First-principles data

1. a single Zn adatom on monolayer 1T-PtSe2, unreacted with the surface: rev-vdW-DF2 (remark: the same calculation in r2SCAN+rVV10 missed its lab check) binding energy relative to the free atom (positive = bound) 0.19 eV